DFT results

Within PBEsol on r²SCAN+rVV10 geometries, a shorted metal-ferroelectric-metal structure of Pca2_1 HfO₂(001) with Ti-terminated TiN(111) as top and bottom electrodes (8 cation planes thick, rock-salt TiN strained to fit the film, abrupt single-domain model, polarization counted from cubic fluorite, with 1/2 F added for each outermost cation at its top interface, polarized toward the top interface) (remark: not checked against measurements; includes any change in the interface's reconstruction) is found to have an energy change from the stoichiometric interface (relative to F2 at 0 K, uncorrected) of -4.69 eV per F added.